Within r²SCAN-D4/SMD//B3LYP-D4, Ge-Ge bond cleavage in GeH2(GeH3)-GeH3 (a cluster model of germanium) by OH⁻ in aqueous solution (6 additional explicit water molecules, 1 M etchant, direct pathway without adduct formation) (remark: this method missed its lab check) is found to have a free energy of the pre-reaction complex with respect to the isolated reactants at 25 °C of 26.8 kJ/mol, a Gibbs energy with respect to the infinitely separated reactants of the intermediate with the bond cleaved and a new group attached to the centre at 25 °C of 81.7 kJ/mol, a G_rel of the 2nd TS (H transfer, 25 °C, reference: reactants at infinite separation) of 95.4 kJ/mol and a relative free energy of the product complex (PC) at 25 °C, with the sum of the isolated reactants set to zero of 35.8 kJ/mol.

Within r²SCAN on HSE06 geometries, N on O's site next to N on O's site in monoclinic ZrO2 (P21/c) (charge -1, spin 1/2, on the O site with 4 Zr at a mean 2.21 Å and the O site with 4 Zr at a mean 2.21 Å, about Ci symmetry, nucleus: O with 4 Zr at 2.15 to 2.30 Å, 2.79 Å from the atom with the most spin, mean of 2 alike) (remark: this charge is never the stable one) is found to have a Voronoi spin population of the atom of 0.015 electrons.

The etch step *TiBr3 + *Br → TiBr4(g) (the Ti is an adatom, and takes Br from the terrace) on Ti(0001) with 3.4×10¹⁴ cm⁻² Br adsorbed on the terrace (A = 1.19 nm² per surface cell) was studied in RPBE//r²SCAN+rVV10 (remark: not checked against measurements; its electronic state is in doubt; r2SCAN+rVV10's magnetism here may be an artefact), where its energy of the desorbed gaseous product relative to its adsorbed state equals 3.48 eV.

Within PBEsol ΔSCF on r²SCAN+rVV10 geometries, a Mo atom (in ClMoO2; bonded to 2 O and Cl, and to S of the surface) of the adsorbed product of the step S-H* + MoO2Cl2 → S-MoO2Cl* + HCl on SH/H-terminated Ge(100)-(2×1) (one of each per dimer, all SH on the same side of the dimer row) (at a coverage of 0.78/nm²) (remark: its lab check passed, but had no case like this; its calibration, in a metal, may not carry over; the product may have lower forms; less sure, as electrons probably drifted into a level that the hole pulls down; functionals disagree widely; less sure for a transition metal in a compound) is found to have a Mo 3d5/2 binding energy (referenced to the vacuum level of the adsorbate-free surface, calibrated to one measured line) of 235.61 eV.

Within RPBE ΔSCF on r²SCAN+rVV10 geometries, a Cl atom (bonded to Ge; one of 3 alike) of intact adsorbed GeCl4 on (2×2)-O/Ru(0001) (0.25 ML, hcp hollow) (at a coverage of 0.99/nm²) (remark: not checked against measurements; at best metastable, as a reacted form is lower) is found to have a ΔBE(Cl 2p3/2) vs. Cl bonded to Ge in GeCl4(g) (adsorbate-free surface work function Φ added) of -2.21 eV.

Within r²SCAN+rVV10, perovskite SrZrO3 with 6 Hf for Zr in 8 formula units (one quasi-random cell, stress-free, space group P21/m, pseudocubic axes a ≤ b ≤ c) (remark: not checked against measurements) is found to have a lattice parameter a of 4.076 Å, a lattice parameter b of 4.084 Å, a cell parameter along the c axis of 4.084 Å, a volume per formula unit of 67.99 Å3, an average bond angle at the anions bridging octahedra of 157.0 ° and a max. cell-angle deviation from 90° of 0.3 °.

The (0001) surface plane of ZnS (P63mc, No. 186) (wurtzite, 18.8 Å slab relaxed in a 1×1 surface cell, cleaved between planes 2.34 Å apart, S-terminated face (opposite face Zn-terminated), Zn atom 0.74 Å below the outermost atom) was studied in r²SCAN (remark: may depend on the slab's thickness), where its vertical shift from the bulk lattice site (positive towards the vacuum) equals 0.09 Å, its magnitude of the lateral shift from the unrelaxed bulk position equals 0.00 Å, its q_Bader equals 0.94 e and its minimum Zn-S distance equals 2.32 Å.

Within r²SCAN on r²SCAN+rVV10 geometries, the reaction Si-OH + CH3OH → Si-OCH3 + H2O of one molecule with one Si-OH bond in a-SiO2 (1 OH per 6 Si, Si36O75H6 supercell) (single typical site, bond length 1.61 Å, target Si coordination: 4 O, leaving O coordination: 1 H and 1 Si, angle to the bond at O: 127°) (remark: the same calculation in r2SCAN+rVV10 missed its lab check on reaction energies; the glass is a bond-switching model) is found to have a reaction energy E_rxn (w.r.t. the isolated molecule and bare glass, by-product outgassed, negative if downhill) of 0.34 eV.

An In atom (with a share of the trapped electrons; neighbours O at 2.20, 2.28, 2.29, 2.30 and 2.47 Å; nearest metal Zn at 2.68 Å; 2.16 Å from the defect) at an O vacancy holding one H (charge -1; as H on metal; the missing O was bonded to 1 In and 3 Zn; nearest metals Zn at 1.9 Å, Zn at 2.0 Å, Zn at 2.1 Å, In at 2.2 Å and Zn at 3.1 Å) in amorphous In-Zn oxide (In:Zn = 1:3) was studied in HSE06 ΔSCF on r²SCAN geometries (remark: not checked against measurements; a learned potential made the glass; it may ionize in a larger cell; metals trap two of the electrons, and in HSE06 such forms are almost never as stable as charge +1; without the cell's charged background, about 0.2 eV higher per unit of positive charge), where its In 3d core-level binding energy shift relative to the In average in the defect-free film equals -0.74 eV.

Within r²SCAN+rVV10, the band of the rock of CH3 bonded to Si (mixed with the antisymmetric Si-C stretch of CH3 bonded to Si; the 2nd highest in wavenumber of 3 such; 2 modes per cell) at the reacting site after the step SiMe3(NMe2) → SiMe3* + NMe2* on bare α-Al2O3(0001) (1.4 nm² cell) (remark: other bonds also changed, which the equation doesn't show; the product may have lower forms) is found to have a proportion of the band due to the named motion of 52 %.

Within r²SCAN+rVV10, the reaction Ti-O + CH3OH → Ti-OCH3 + H-O of one molecule with one Ti-O bond in amorphous TiO2 network (adsorbate-free starting structure, one typical 1.95 Å bond, first shell of the target Ti: 6 O, of the leaving O: 3 Ti at 107° and 135° to the bond) (remark: a learned potential made the glass) is found to have a net Bader charge of the titanium atom under attack of 2.33 e and a Bader effective charge of the departing O atom of -1.19 e.

Within HSE06 on r²SCAN geometries, an In atom (neighbours O at 2.10, 2.11 and 2.19 Å; nearest metal Ga at 3.35 Å; 2.1 Å from the defect) with the most spin in its sphere at an O vacancy holding one H (charge 0; as H on metal; the missing O was bonded to 2 In and 1 Zn; nearest metals In at 2.1 Å, Zn at 2.2 Å, In at 2.4 Å, Ga at 3.1 Å and Ga at 3.8 Å) in low-density a-InGaZnO4 (ρ = 4.75 g/cm³) (remark: a learned potential made the glass; it may ionize in a larger cell; this form is never the stable one in HSE06) is found to have a s-channel spin population in the atom's projector augmented-wave sphere of 0.249 electrons, a p spin population ρp inside the atom's PAW sphere of 0.073 electrons and a nd↑ − nd↓ in the atom's PAW sphere of 0.002 electrons.